| Compound | Symmetry | Method | Lowest optical phonon at the zone centre (negative if imaginary) [cm⁻¹] |
|---|---|---|---|
| Co<sub>3</sub>PtNi<sub>2</sub> | P3m1 | PET-OMat-S (machine-learned potential) | 61.03 |